Formula & System & Functional & Remark & Result \\
\hline
incorporated water (one molecule, as H2O or two hydroxyls) in amorphous In-Ga-Zn-O with [In]:[Ga]:[Zn] = 1:1:2 & at a site beside a void where it rests at charge 0 as two hydroxyls, with O bonded to Ga at 1.86 Å, In at 2.21 Å, and O bonded to Zn at 1.96 Å, Zn at 2.11 Å, In at 2.22 Å, Fermi level at the conduction band minimum, against water vapour & HSE06 & a learned potential made the glass; not checked against measurements, and a related check on crystals missed; without dispersion; one site in one model & ΔEf (charge 0) -0.92 eV \\
Ni(CH3CH(CH3)NCHCHNC(CH3)CH3)(iPr-dad) adsorbed on Ni(111) & iPr-dad: 1,4-diisopropyl-1,4-diazabutadiene & optB88-vdW//rev-vdW-DF2 & the same calculation in rev-vdW-DF2 missed its lab check & energy of formation from Ni(s), CH4(g), NH3(g) and H2(g) 12.40 eV \\
Zr vacancy in amorphous Cu50Zr50 & arithmetic mean over sites & RPBE on r²SCAN geometries & not checked against measurements; a learned potential made the glass; only 1 site gave a value; sites were chosen for an easy hop of the host's atom & formation energy referenced to bulk Zr 2.01 eV \\
interstitial F in amorphous In-Zn oxide (In:Zn = 1:3) & at a site where it rests at charge -1 as a fluoride ion, with F bonded to Zn at 2.05 Å, Zn at 2.05 Å, In at 2.19 Å, Fermi level at the conduction band minimum, against ½F2 & r2SCAN & a learned potential made the glass; not checked against measurements; one site in one model & ΔEf (charge -1) -2.62 eV \\
N vacancy near the Si3N4/Al0.25Ga0.75N interface, polar faces of Al0.25Ga0.75N & Si3N4/Al0.25Ga0.75N interface #2 (N-polar, (000-1)), 5.3 Å on the amorphous Si3N4 side, bonded to 3 Si, EF at the valence-band top of Al0.25Ga0.75N, N2 molecules as reference & HSE06 & one site in one model; includes a wider rearrangement of the stack; not checked against measurements & ΔEf, charge state +2 -3.43 eV; ΔEf, charge state +1 -1.61 eV \\
PF2 on β-Mo2N(001) with both Mo and N atoms in the terminating layer & - & rev-vdW-DF2 & this method missed its lab check; some starts fell apart, so it may be short-lived & reaction energy to form it from the gases HF, PH3 and H2 -2.49 eV \\
a-In-Ga-Zn-O (In:Ga:Zn = 5:1:6) containing an O_i defect & at a site where it rests at charge 0 as a peroxide ion, with O bonded to Ga at 1.88 Å, In at 2.37 Å, and O bonded to Zn at 2.01 Å, Zn at 2.12 Å, In at 2.36 Å, Fermi level at the conduction band minimum, against ½O2 & DD-PBE0 & a learned potential made the glass; not checked against measurements, and a related check on crystals missed; a single hole may be bound too weakly; one site in one model; includes a lasting rearrangement of the glass & ΔEf (charge -1) 0.02 eV \\
Mo(N(CH3)2)(ads) on Mo(110) & - & r²SCAN+rVV10//rev-vdW-DF2 & the same calculation in rev-vdW-DF2 missed its lab check & energy of formation from Mo(s), CH4(g), NH3(g) and H2(g) 2.00 eV \\
Al(N(CH3)2)Br adsorbed on Al/Sc-terminated Al3Sc(111) & - & rev-vdW-DF2 & this method missed its lab check & ΔEf (vs. Al(s), HBr(g), CH4(g), NH3(g), H2(g)) -0.92 eV \\
interstitial H near the interface of Al2O3 on 4H-SiC(0001) & 4.8 Å into the 4H-SiC from interface 2, the C face, (000-1), of 4H-SiC against Al2O3, bonded to 1 C + 1 Si at charge +1, bonded to 3 Si at charge -1, Fermi level at the VBM of 4H-SiC, against H2 molecules & HSE06 & one site in one model; not checked against measurements & ΔEf, charge state +1 0.58 eV; ΔEf, charge state 0 2.95 eV; ΔEf, charge state -1 4.14 eV \\
atomic P adsorbed on Ni/Si-terminated NiSi(111) & - & RPBE//rev-vdW-DF2 & the same calculation in rev-vdW-DF2 missed its lab check & energy of formation from PH3(g) and H2(g) -0.87 eV \\
adsorbed Si(CH3)(OC(CF3)(CHC(CF3)(O))) species on the (111) facet of Cu & - & rev-vdW-DF2 & this method missed its lab check & formation energy relative to CH4(g), SiH4(g), H2O(g), HF(g) and H2(g) 8.87 eV \\